Calculated properties

- Cs₂PdF₆ [No. 225]: DFT-r2SCAN lowest optical-branch frequency at the BZ center (negative for an imaginary mode) 64.86 cm-1